DFT results

Compound  Space group  Method  Total magnetic moment per atom [Bohr magnetons per atom]
trigonal CoCsSbCl6  P312, No. 149  r²SCAN+U+rVV10  0.33
tetragonal In4AgF12  I4/mmm, No. 139  r²SCAN  0.00
monoclinic FeNa4O3  Cc, No. 9  r²SCAN+U  0.00
Rb2KYbF6  P21/c  r²SCAN  0.10
Ni4Rh3Ir2  C2/m  r²SCAN  0.67
orthorhombic PuLiRbTe3  Cmcm, No. 63  r²SCAN+rVV10  0.00
monoclinic NpCu2Tl2S4  C2/m, No. 12  r²SCAN  0.33
tetragonal Zn4CoBa2  I4/mmm, No. 139  r²SCAN  0.00
hexagonal Zn6Zr2Mg  P6/mmm, No. 191  r²SCAN  0.00
trigonal NaU(SO4)2·H2O  P3_221, No. 154  r²SCAN+U  0.20
monoclinic U2CeNa3N6  C2/m, No. 12  r²SCAN  0.00
triclinic C22H20CuN4O6  P-1, No. 2  r²SCAN+rVV10  0.02